ScAl$_3$O$_6$ [R3], neutral scandium-on-aluminum antisite (site 1 of 3), 40-atom host supercell; PBE; mean outward shift of the defect site's first shell of neighbours 0.118 Å; largest shift of a host atom 0.146 Å
SiO$_2$ [P2$_1$3], neutral silicon vacancy (site 1 of 2), 24-atom host supercell; r²SCAN; mean outward shift of the defect site's first shell of neighbours 0.160 Å; largest shift of a host atom 0.524 Å
cubic Laves phase CaRh$_2$, neutral rhodium vacancy, 24-atom host supercell; r²SCAN; mean outward shift of the defect site's first shell of neighbours 0.040 Å; largest shift of a host atom 0.077 Å
Pb$_5$SnS$_4$Se$_2$ [P-1], neutral tin-on-selenium antisite, 24-atom host supercell; PBE; mean outward shift of the defect site's first shell of neighbours -0.004 Å; largest shift of a host atom 0.463 Å
Ge$_5$Si$_9$ [R3m], neutral germanium vacancy (site 5 of 5), 42-atom host supercell; PBEsol; mean outward shift of the defect site's first shell of neighbours -0.429 Å; largest shift of a host atom 0.498 Å
CdZn$_3$S$_2$Se$_2$ [Cm], neutral sulfur vacancy (next to 3 Cd and 1 Zn), biaxially strained by +2.4% in the (11-20) plane (ordered-cell indices), supercell of 32 atoms; PBEsol; mean outward shift of the defect site's first shell of neighbours -0.209 Å; largest shift of a host atom 0.493 Å
Al$_3$NP$_2$ [P3m1], neutral aluminum vacancy (next to 3 N and 1 P), 24-atom host supercell; PBEsol; mean outward shift of the defect site's first shell of neighbours 0.236 Å; largest shift of a host atom 0.419 Å
In$_4$P$_2$AsSb [Pmm2], neutral phosphorus-on-indium antisite (next to 1 As, 2 P and 1 Sb), 32-atom host supercell; PBEsol; mean outward shift of the defect site's first shell of neighbours -0.129 Å; largest shift of a host atom 0.209 Å
TaMoCo$_6$ [P4/mmm], neutral molybdenum vacancy, 32-atom host supercell; PBE; mean outward shift of the defect site's first shell of neighbours -0.060 Å; largest shift of a host atom 0.064 Å
Hf3ZrMoWN6 [R3], neutral Hf vacancy (site 2 of 3), 48-atom cell; r²SCAN; mean outward shift of the defect site's first shell of neighbours 0.128 Å
Zr$_2$SSe$_3$ [Cm], neutral selenium-on-sulfur antisite, 36-atom host supercell; r²SCAN+D3(BJ); mean outward shift of the defect site's first shell of neighbours 0.029 Å; largest shift of a host atom 0.029 Å
Sc$_2$InGaO$_6$ [P-3m1], neutral oxygen vacancy (next to 3 Ga and 1 Sc), 30-atom host supercell; PBEsol; mean outward shift of the defect site's first shell of neighbours 0.303 Å; largest shift of a host atom 0.886 Å
rhombohedral AlF$_3$, neutral fluorine vacancy, 32-atom host supercell; PBE; mean outward shift of the defect site's first shell of neighbours -0.030 Å; largest shift of a host atom 0.099 Å
In3GaSe3S [P3m1], neutral In-on-Se antisite (site 1 of 3), 32-atom cell; PBE+D3(BJ); mean outward shift of the defect site's first shell of neighbours -0.099 Å; largest shift of a host atom 0.103 Å
In$_4$Te$_3$ [R-3m], neutral tellurium vacancy (site 2 of 2), 28-atom host supercell; PBEsol; mean outward shift of the defect site's first shell of neighbours -0.251 Å; largest shift of a host atom 0.543 Å
In$_2$GaAl$_2$P$_5$ [Cm], neutral phosphorus-on-indium antisite (site 2 of 2), 30-atom host supercell; PBEsol; mean outward shift of the defect site's first shell of neighbours -0.089 Å; largest shift of a host atom 0.223 Å
ZrNbN2 [P-6m2], neutral N vacancy, 36-atom cell; PBE; mean outward shift of the defect site's first shell of neighbours 0.013 Å; largest shift of a host atom 0.075 Å
InGa$_3$AlP$_5$ [R3m], neutral indium-on-phosphorus antisite (site 3 of 5), 40-atom host supercell; r²SCAN; mean outward shift of the defect site's first shell of neighbours 0.212 Å; largest shift of a host atom 0.228 Å
Mo2SSe2Te [P3m1], neutral Te-on-Se antisite (site 2 of 2), 24-atom cell; rev-vdW-DF2; mean outward shift of the defect site's first shell of neighbours 0.043 Å; largest shift of a host atom 0.045 Å
Ti$_3$MoAl$_8$ [Imm2], neutral titanium vacancy (site 1 of 3), 24-atom host supercell; PBEsol; mean outward shift of the defect site's first shell of neighbours -0.019 Å; largest shift of a host atom 0.150 Å
W$_2$S$_3$Se [P3m1], neutral sulfur vacancy (site 1 of 3), 24-atom host supercell; PBE+D3(BJ); mean outward shift of the defect site's first shell of neighbours -0.043 Å; largest shift of a host atom 0.049 Å
Ni$_6$In$_2$BiSb [P2], neutral nickel vacancy (next to 2 Bi, 3 In, 5 Ni and 1 Sb), 30-atom host supercell; PBEsol; mean outward shift of the defect site's first shell of neighbours 0.011 Å; largest shift of a host atom 0.151 Å
Rb$_2$Bi$_3$ [Fmmm], neutral bismuth vacancy (6-fold site), 30-atom host supercell; PBE; mean outward shift of the defect site's first shell of neighbours 0.687 Å; largest shift of a host atom 1.606 Å
HfCo$_2$ [Fd-3m], neutral cobalt-on-hafnium antisite, 24-atom host supercell; PBEsol; mean outward shift of the defect site's first shell of neighbours -0.054 Å; largest shift of a host atom 0.230 Å
NbWS$_3$Se [P3m1], neutral sulfur-on-tungsten antisite, 24-atom host supercell; rev-vdW-DF2; mean outward shift of the defect site's first shell of neighbours 0.061 Å; largest shift of a host atom 0.150 Å
HfNbCN [R3m], neutral hafnium vacancy, 28-atom host supercell; r²SCAN; mean outward shift of the defect site's first shell of neighbours 0.079 Å; largest shift of a host atom 0.178 Å
IrPtPd$_2$Si$_4$ [Pm], neutral palladium vacancy (next to 2 Pd, 2 Pt and 6 Si), 32-atom host supercell; r²SCAN; mean outward shift of the defect site's first shell of neighbours -0.072 Å; largest shift of a host atom 0.195 Å
Zr$_3$Cu$_4$Si$_2$ [P31m], neutral silicon vacancy, 27-atom host supercell; PBEsol; mean outward shift of the defect site's first shell of neighbours 0.062 Å; largest shift of a host atom 0.063 Å
Ge$_3$Si$_3$N$_8$ [R3], neutral nitrogen vacancy (next to 2 Ge and 1 Si), 28-atom host supercell; PBEsol; mean outward shift of the defect site's first shell of neighbours -0.109 Å; largest shift of a host atom 0.298 Å
SnSi$_2$Ge$_3$ [P3m1], neutral silicon vacancy (site 2 of 2), 24-atom host supercell; PBEsol; mean outward shift of the defect site's first shell of neighbours -0.245 Å; largest shift of a host atom 0.476 Å
Zn3S2Se [P3m1], neutral Zn vacancy (site 2 of 6), 36-atom cell; PBEsol; mean outward shift of the defect site's first shell of neighbours -0.081 Å; largest shift of a host atom 0.230 Å
InGaAlN$_3$ [P3m1], neutral aluminum vacancy (site 2 of 2), 36-atom host supercell; PBE; mean outward shift of the defect site's first shell of neighbours 0.423 Å; largest shift of a host atom 0.478 Å